Calculated properties

When the neutral point defect Ga<sub>i</sub> in tetragonal La<sub>2</sub>Cu<sub>4</sub>Zn<sub>3</sub>Ga (P-4m2) (calculated in a cell of 30 atoms) is calculated with HSE, the density of states within about 0.4 eV of the Fermi level is 0.445 states/eV per atom.

When a two-dimensional crystal of trigonal ordered ZrSe<sub>0.5</sub>Te<sub>1.5</sub> (P-3m1) (thickness 1 layer) is calculated with HISS (remark: doubtful), the calculated band gap is 0.3 eV.

When orthorhombic TiV<sub>2</sub>Ta<sub>3</sub>Ge<sub>3</sub> (Amm2) is calculated with PBEsol+DMFT, the largest lasting moment of a d shell in the paramagnet is 0.712 μB, the largest instantaneous moment of a d shell is 1.976 μB and the mass enhancement of the quasiparticles is 1.429.

When Ni8N (Fm-3m) is calculated with r2SCAN+rVV10, the volume is 10 Å³ per atom.

When MgAu5Al2 (Cmmm) is calculated with r²SCAN, the volume is 17 Å³ per atom.

We ran r²SCAN on the (11-20) face of rhombohedral Zr<sub>2</sub>GaC (R3m) (film thickness 8.2 Å) and found that its density of states within about 0.2 eV of the Fermi level is 0.571 states/eV per atom.

When the (11-20) face of trigonal CoPdNi<sub>4</sub> (P3m1) (film thickness 6.3 Å) is calculated with GGA-PBEsol, the magnetic moment is 0.8 μB per atom.

When orthorhombic BeZnTeSe (Pmc2<sub>1</sub>) is calculated with HSE, the calculated band gap is 2.5 eV.

We ran GGA-PBEsol on the neutral point defect Sb<sub>In</sub> (next to 3 As, 2 In and 1 Sb) in triclinic In<sub>3</sub>AsSb<sub>2</sub> (P1) (36-atom cell, chemical potentials of the pure elements) and found that its formation energy is 0.3 eV.

We ran GGA-PBEsol on monoclinic W<sub>2</sub>Nb<sub>2</sub>VCr<sub>3</sub>C<sub>6</sub> (Pm) and found that its density of states within about 0.4 eV of the Fermi level is 0.652 states/eV per atom.

We ran LDA on the point defect Au<sub>Ir</sub> in hexagonal MoIr<sub>3</sub> (P6<sub>3</sub>/mmc) (1-in-18 replacement) (remark: doubtful: it includes the strain energy of another functional's geometry) and found that its substitution energy is 1.7 eV.

When a two-dimensional crystal of monoclinic ZrTeS<sub>4</sub> (C2/m) (3 monolayers) is calculated with GLLB-SC, the calculated band gap is 1.9 eV.

When Fe substituting for Ni (site 2 of 2) in alpha-NiMoO4 (C2/m) (1 in 4) is calculated with GGA-PBEsol, the net spin moment of the cell is 10 μB and the largest spin moment on one atom is 3.461 μB.

We ran r²SCAN on monoclinic ScBi<sub>3</sub>O<sub>6</sub> (P2<sub>1</sub>/c) and found that its calculated smallest direct gap is 2.800 eV.

We ran GGA-PBEsol on the neutral point defect Sb<sub>P</sub> (site 3 of 3) in rhombohedral Al<sub>2</sub>B<sub>2</sub>P<sub>3</sub>Sb (R3m) (calculated in a cell of 32 atoms) and found that its calculated widest gap near the Fermi level is 0.389 eV and its calculated gap between filled and empty levels is 0.389 eV.

We ran HSE on the (11-20) face of rhombohedral Ba<sub>2</sub>IrNiZn<sub>6</sub> (R-3m) (film thickness 9.9 Å) and found that its calculated band gap is 0.0 eV.